First-principles data

| Crystal | System | Functional | Remark | Core-level Ga 2p3/2 binding-energy shift (relative to the substrate's own line) [eV] |
|---|---|---|---|---|
| pristine am-InGaZnO4 surface | surface Ga atom (bonded to 5 O; 4.1 Å below the adsorbate-free surface's top heavy atom) beside reacted GaMe3 (split into C2H6Ga (on O) and CH3 (on Ga)), adsorption density 0.86 nm⁻² | PBEsol ΔSCF on r²SCAN+rVV10 geometries | its lab check passed, but had no case like this; one small patch, and a learned potential made the glass; other products may be lower | 0.20 |